Simulation summary

Crystal  Symmetry  Functional  Remark  V/N [Å³ per atom]
Ir1 Ni4  Immm, orthorhombic  vdW-DF2  doubtful  12.7
Ge1 Mn4 Si3 Sr2  Amm2, orthorhombic  PET-OMat-S (machine-learned potential)  -  17.9